First-principles data

Calculations on the reaction Ru(PhEt)(Et-chd·H)* + H2 → RuH(PhEt)* + Et-chd·H2 on amorphous SiO2 with 4.1 OH per nm², carrying the product of O-H* + Ru(PhEt)(Et-chd) → O-Ru(PhEt)(Et-chd·H)* (1.45 nm² cell) with optB88-vdW//r²SCAN+rVV10 (remark: not checked against measurements; one patch of a glass that a learned potential made; the precursor's own reaction is doubtful; the slab has a lower form) yield an energy of the adsorbed products relative to the separated reactants of -0.38 eV, a reaction energy to the fully separated products, referenced to the separated reactants of 0.51 eV and a desorption energy of the gaseous by-product of 0.89 eV.

Calculations on conversion of surface-bound cyclo[CH(O)CH2CH2CHCHCH] to cyclo[CCHCH(O)CH2CH2CH] by O adatoms, with OH* as co-product, on W(110) with optB88-vdW//rev-vdW-DF2 (remark: not checked against measurements) yield a reaction energy for separately adsorbed reactants and products of 0.73 eV.

Calculations on CCO(a) → C2(a) + O(a) on the Ru(0001) facet with optB88-vdW//rev-vdW-DF2 (remark: not checked against measurements) yield a reaction energy for separately adsorbed reactants and products of -0.06 eV.

Calculations on dissociation of H from adsorbed SiH3OC(CF3)(CHC(CF3)(O)), leaving SiH2OC(CF3)(CHC(CF3)(O))* with H* also adsorbed, at Ir(111) with RPBE//rev-vdW-DF2 (remark: not checked against measurements; a pose with a barely broken bond is lower) yield a reaction energy for separately adsorbed reactants and products of -1.05 eV.